{"formula": "ScCuHfSe4", "sg": "Imma", "case": "Co substituting for Cu, 1 in 4", "xc": "DFT-r2SCAN", "energy of substitution [eV]": 0.59}
{"formula": "AlGaO3", "sg": "Cm", "case": "lead atom occupying a gallium lattice site (site 2 of 3), 1 out of 9", "xc": "DFT-PBEsol", "energy of substitution [eV]": 3.40}
{"formula": "In2Ga3As4Sb", "sg": "F222", "case": "Zn substituting for In, 1 in 6", "xc": "PET-OMAD-S (machine-learned potential)", "energy of substitution [eV]": -0.01}
{"formula": "cubic Mg3N2", "case": "germanium atom occupying a magnesium lattice site, 1 out of 24", "xc": "SCAN+rVV10", "remark": "doubtful: it includes the strain energy of another functional's geometry", "energy of substitution [eV]": 3.52}